Computed values

Ga on As's site near the interface of Al2O3 on In0.5Ga0.5As(110), 3.1 Å into the In0.5Ga0.5As from interface 1, the upper (110) face of In0.5Ga0.5As against Al2O3, at a site bonded to 2 Ga + 2 In
functional: TASK
remark: one site in one model; shallow levels aren't counted
stable charge with the Fermi level at the VBM of In0.5Ga0.5As: 0.00 e
stable charge with the Fermi level at the CBM of In0.5Ga0.5As: -2 e

P-for-In substitution near the interface of pseudomorphic In₀.₅Ga₀.₅As on InP(001), 6.8 Å deep in InP, measured from interface 1, 4-fold coordinated by P
functional: HISS
remark: one site in one model; shallow levels aren't counted
stable charge with the Fermi level at the VBM of In0.5Ga0.5As: 2 e
stable charge with the Fermi level at the CBM of In0.5Ga0.5As: 0.00 e